Computed values

Compound & Symmetry & Method & Result \\
\hline
NbMn4Ru & F-43m & r2SCAN & Nb 4d projected DOS at the Fermi level (states/eV per Nb atom) 0.73; Mn 3d projected DOS at the Fermi level (states/eV per Mn atom) 0.92; Ru 4d projected DOS at the Fermi level (states/eV per Ru atom) 0.80 \\
MgGa3Al & Cmce & r2SCAN & Ga 4s projected DOS at the Fermi level (states/eV per Ga atom) 0.085; Ga 4p projected DOS at the Fermi level (states/eV per Ga atom) 0.30; Al 3p projected DOS at the Fermi level (states/eV per Al atom) 0.18 \\
Cr3 Ga2 Mo3 & Pmm2 & r2SCAN & Mo 4d projected DOS at the Fermi level (states/eV per Mo atom) 0.53; Cr 3d projected DOS at the Fermi level (states/eV per Cr atom) 0.56; Ga 4s projected DOS at the Fermi level (states/eV per Ga atom) 0.014; Ga 4p projected DOS at the Fermi level (states/eV per Ga atom) 0.12 \\
Y2Ir7 & R-3m & r2SCAN & Y 4d projected DOS at the Fermi level (states/eV per Y atom) 0.26; Ir 5d projected DOS at the Fermi level (states/eV per Ir atom) 0.87 \\
Cr1 P2 V1 & Pmc21 & r2SCAN & V 3d projected DOS at the Fermi level (states/eV per V atom) 0.14; Cr 3d projected DOS at the Fermi level (states/eV per Cr atom) 0.059; P 3p projected DOS at the Fermi level (states/eV per P atom) 0.030 \\
Fe5Ir6Ga & Cmmm & r2SCAN & Fe 3d projected DOS at the Fermi level (states/eV per Fe atom) 0.26; Ir 5d projected DOS at the Fermi level (states/eV per Ir atom) 0.25; Ga 4s projected DOS at the Fermi level (states/eV per Ga atom) 0.004; Ga 4p projected DOS at the Fermi level (states/eV per Ga atom) 0.018 \\
La5BiS4 & I4/mmm & r²SCAN+rVV10 & La 5d projected DOS at the Fermi level (states/eV per La atom) 0.68; La 4f projected DOS at the Fermi level (states/eV per La atom) 0.17; Bi 6s projected DOS at the Fermi level (states/eV per Bi atom) 0.002; Bi 6p projected DOS at the Fermi level (states/eV per Bi atom) 0.090; S 3p projected DOS at the Fermi level (states/eV per S atom) 0.060 \\
La7 Ru3 & Pnma & r2SCAN & La 5d projected DOS at the Fermi level (states/eV per La atom) 0.79; La 4f projected DOS at the Fermi level (states/eV per La atom) 0.071; Ru 4d projected DOS at the Fermi level (states/eV per Ru atom) 0.32 \\